DFT results

formula & space group & case & functional & remark & result \\
\hline
Ag$_3$W$_5$ & Immm & (010) slab, d$_{slab}$ = 11.3 Å & PBEsol & - & density of states within about 0.2 eV of the Fermi level 0.830 states/eV per atom \\
GaMnNiRh & F-43m & (110) slab, d$_{slab}$ = 6.2 Å & r2SCAN & - & density of states within about 0.2 eV of the Fermi level 0.492 states/eV per atom; spin polarisation near the Fermi level -10.69 %; largest spin moment on one atom 4.191 μB \\
MoTa$_3$ & Immm & (010) slab, d$_{slab}$ = 6.9 Å & TASK & doubtful & density of states within about 0.2 eV of the Fermi level 1.060 states/eV per atom \\
Al$_3$CuNi & R3m & (11-20) slab, d$_{slab}$ = 4.2 Å & r2SCAN+rVV10 & doubtful & density of states within about 0.2 eV of the Fermi level 0.696 states/eV per atom \\
Au$_4$Ca$_5$Pd & P4/mmm & - & vdW-DF3-opt1 & doubtful & density of states within about 0.2 eV of the Fermi level 0.608 states/eV per atom \\
Ta$_2$Zr & P6$_3$/mmc & (10-10) slab, d$_{slab}$ = 14.4 Å & PBEsol & - & density of states within about 0.2 eV of the Fermi level 1.348 states/eV per atom \\
FeTi$_4$ & I4/m & - & PBEsol & - & density of states within about 0.2 eV of the Fermi level 1.298 states/eV per atom \\
Co$_5$Mn & P4/mmm & (101) slab, d$_{slab}$ = 7.1 Å & PBEsol & doubtful & density of states within about 0.2 eV of the Fermi level 1.303 states/eV per atom; spin polarisation near the Fermi level -36.00 %; largest spin moment on one atom 1.818 μB \\
AgRhTi$_4$ & P4/mmm & - & vdW-DF3-opt2 & - & density of states within about 0.2 eV of the Fermi level 0.606 states/eV per atom \\
Mg2Sc6O & Fm-3m & (111) surface, 10.4 Å film & HSE06 & - & density of states within about 0.2 eV of the Fermi level 0.647 states/eV per atom \\
Hf6Al2N & Fm-3m & (111) surface, 15.0 Å film & r2SCAN & - & density of states within about 0.2 eV of the Fermi level 0.858 states/eV per atom \\
Nb5Bi & Cmmm & - & rMS-RPBEl & - & density of states within about 0.2 eV of the Fermi level 0.830 states/eV per atom \\
N$_3$Ti$_2$Zr$_2$ & C2/m & (001) slab, d$_{slab}$ = 10.2 Å & r2SCAN+SOC & - & density of states within about 0.2 eV of the Fermi level 0.543 states/eV per atom \\
Ag$_2$CuSe$_4$Sn & I-42m & - & HSE06 & - & density of states within about 0.2 eV of the Fermi level 0.470 states/eV per atom \\
Ag$_2$Mg$_2$Sn$_2$Sr & R-3m & - & SCAN+rVV10 & - & density of states within about 0.2 eV of the Fermi level 0.220 states/eV per atom \\
CaRh$_2$Si$_2$ & I4/mmm & (100) slab, d$_{slab}$ = 8.1 Å & r2SCAN & - & density of states within about 0.2 eV of the Fermi level 0.400 states/eV per atom \\
AlCV$_2$ & - & (11-20) film, ~7 Å thick, indexed on the ordered crystal's axes, outermost Al replaced by Sn & HSE06 & - & density of states within about 0.2 eV of the Fermi level 0.375 states/eV per atom \\
Ca3PdAl3Ge2 & P-62m & (10-10) surface, 6.0 Å film & PBEsol & doubtful & density of states within about 0.2 eV of the Fermi level 0.998 states/eV per atom \\
ordered Ba$_{0.8}$Sr$_{0.2}$Au & P4/mmm & - & PBEsol & - & density of states within about 0.2 eV of the Fermi level 0.728 states/eV per atom; shear modulus (Hill average) 16.98 GPa; Young's modulus (Hill average) 44.68 GPa; elastic constant C11 64.43 GPa; elastic constant C12 27.53 GPa; elastic constant C13 30.05 GPa \\
SrRuIrGa2 & I-4m2 & (100) surface, 8.5 Å film & MS1 & - & density of states within about 0.2 eV of the Fermi level 0.707 states/eV per atom \\
Co$_5$Ga$_4$Mn & P4/mmm & (101) slab, d$_{slab}$ = 11.1 Å & r2SCAN+rVV10 & doubtful: the run may have ended in a false, metastable or unconverged electronic or spin state & density of states within about 0.2 eV of the Fermi level 0.488 states/eV per atom; spin polarisation near the Fermi level 13.90 % \\
Al$_3$FeMn$_2$ & P4/mmm & - & LDA & - & density of states within about 0.2 eV of the Fermi level 0.739 states/eV per atom; spin polarisation near the Fermi level -36.21 %; largest spin moment on one atom 2.222 μB \\
Cu$_2$InMg & - & (110) film, thickness ≈ 11 Å, Ag substituted for the outermost Cu & BEEF-vdW & - & density of states within about 0.2 eV of the Fermi level 0.291 states/eV per atom \\
CoHfInNi & F-43m & - & HSE06 & - & density of states within about 0.2 eV of the Fermi level 0.120 states/eV per atom; spin polarisation near the Fermi level 99.74 %; largest spin moment on one atom 1.738 μB \\